{"compound": "Ta2Ti8C5", "space_group": "P-1, triclinic", "system": "neutral V_Ta center, calculated in a cell of 30 atoms", "method": "HISS", "electronic DOS in a window of about ±0.4 eV centered on the Fermi energy [states/eV per atom]": 0.422}
{"compound": "In5La3", "space_group": "Cmcm, orthorhombic", "system": "Ga_In center (site 2 of 3), 10% Ga doping", "method": "HSE06", "electronic DOS in a window of about ±0.4 eV centered on the Fermi energy [states/eV per atom]": 0.580}
{"compound": "CdGeN2 (cadmium germanium nitride)", "space_group": "I-42d, tetragonal", "system": "(110) face, 3.5 Å thin film", "method": "HSE06", "calculated band gap [eV]": 2.28}
{"compound": "stillwellite-type BaBAsO5", "system": "neutral B_i center, calculated in a cell of 24 atoms", "method": "DSH", "remark": "doubtful", "calculated maximum bandgap in the neighbourhood of the Fermi energy [eV]": 4.143}
{"compound": "InTiHf3", "space_group": "Cmcm, orthorhombic", "system": "Ta_Hf center (site 2 of 3), 16.7% Ta doping", "method": "LDA", "electronic DOS in a window of about ±0.4 eV centered on the Fermi energy [states/eV per atom]": 1.023}
{"compound": "MoV2O6 (100)", "space_group": "P42/mnm, tetragonal", "system": "4.7 Å thin film", "method": "PBEsol", "surface formation energy [J m⁻²]": 1.21}
{"compound": "CuCoSnSe4", "space_group": "Imma", "method": "PET-OMat-S (machine-learned potential)", "atomic volume [Å^3/atom]": 21.3}
{"compound": "ZrGd2O5", "space_group": "Cmcm, orthorhombic", "method": "PBEsol", "frequency of the lowest Γ-point optical mode (negative values denote imaginary frequencies) [cm^-1]": 81.32}
{"compound": "Zn2Cd2Se3Te", "space_group": "Pm, monoclinic", "method": "MGGAC", "calculated maximum bandgap in the neighbourhood of the Fermi energy [eV]": 1.636, "calculated highest occupied to lowest unoccupied eigenvalue gap [eV]": 1.636}
{"compound": "SnMnTl2Cl6 (10-10)", "space_group": "R-3, rhombohedral", "system": "8.6 Å thin film", "method": "HISS", "remark": "not the ground state", "CBM depth below vacuum [eV]": 2.56}
{"compound": "cubic aluminium arsenide", "system": "neutral V_As center, calculated in a cell of 54 atoms", "method": "rVV10", "remark": "doubtful: the moment doesn't fit the electron count, so bands are partly filled on this k-mesh", "calculated maximum bandgap in the neighbourhood of the Fermi energy [eV]": 0.707, "calculated highest occupied to lowest unoccupied eigenvalue gap [eV]": 0.000, "observed": "undoped AlAs (F-43m): band gap = 2.16 eV (approximate)"}
{"compound": "GeBi2S2Te2", "space_group": "R3m, rhombohedral", "method": "r2SCAN+rVV10", "atomic volume [Å^3/atom]": 28.2}
{"compound": "GaMo6Si", "space_group": "Pm-3, cubic", "system": "In_Si center, 1/4 substitution", "method": "rev-vdW-DF2", "remark": "doubtful: it includes the strain energy of another functional's geometry", "substitution energy [eV]": 2.03}
{"compound": "HfSeHBr", "space_group": "R3m, rhombohedral", "method": "r2SCAN+SOC", "remark": "doubtful: it includes the strain energy of another functional's geometry", "E_form [eV per atom]": -1.30}
{"compound": "SnZrS4 (110)", "space_group": "Imma, orthorhombic", "system": "5.1 Å thin film", "method": "PBEsol", "VBM depth below vacuum [eV]": 6.00}
{"compound": "MoW2Nb", "space_group": "F-43m, cubic", "method": "r2SCAN+SOC", "E_form [eV per atom]": -0.07}
{"compound": "In2Ga3Al3Sb8", "space_group": "P1", "system": "neutral In vacancy (site 1 of 2), 32-atom cell, from the pure elements", "method": "r2SCAN", "remark": "doubtful", "E_f [eV]": 2.54}
{"compound": "half-Heusler PbPtHf (110)", "system": "4.5 Å thin film", "method": "r2SCAN", "mean nearest-neighbour distance [Å]": 2.660, "film thickness (nucleus to nucleus) [Å]": 3.030, "minimum nearest-neighbour distance [Å]": 2.531}
{"compound": "tau-manganese aluminum", "system": "Ag_Mn center, 1/16 substitution", "method": "r2SCAN", "substitution energy [eV]": 1.00}
{"compound": "In2Rh3Mg (110)", "space_group": "P4/mmm, tetragonal", "system": "4.5 Å thin film", "method": "r2SCAN", "work function Φ [eV]": 4.37}
{"compound": "Ni5Co3Ge8", "space_group": "Pm, monoclinic", "system": "Sb_Ge center (site 2 of 8), 1/16 substitution", "method": "optB86b-vdW", "remark": "doubtful: it includes the strain energy of another functional's geometry", "substitution energy [eV]": 0.40}
{"compound": "Bi2Mg (100)", "space_group": "C2/m, monoclinic", "system": "10.2 Å thin film", "method": "HSE06", "remark": "doubtful: it includes the strain energy of another functional's geometry", "surface formation energy [J m⁻²]": 0.34}
{"compound": "SnAg3Mg3", "space_group": "P63/m, hexagonal", "system": "neutral V_Mg center, 28-atom cell, chemical potentials of the pure elements", "method": "MACE-MPA-0 (machine-learned potential)", "E_f [eV]": 0.73}
{"compound": "LuB2C2", "space_group": "P4/mbm", "method": "SCAN", "electronic DOS in a window of about ±0.4 eV centered on the Fermi energy [states/eV per atom]": 0.151}